Simulation summary

Crystal	Symmetry	System	Functional	Remark	Isotropic ²⁹Si hyperfine coupling a [MHz]	Axial ²⁹Si hyperfine coupling b (A∥ = a + 2b) [MHz]
4H-SiC	P63mc	pair made of boron on the carbon site and the fluorine interstitial, 4H polytype, charge -1, spin 1/2, on the quasi-cubic site of C, about Cs symmetry, nucleus: Si with 1 F at 1.88 Å, 3 C at 1.88 to 1.94 Å and 1 B at 2.03 Å, 2.03 Å from the atom with the most spin, mean of 2 alike	PBEsol on HSE06 geometries	this charge is never the stable one; the isotropic part lacks core polarization	-48.6	-10.5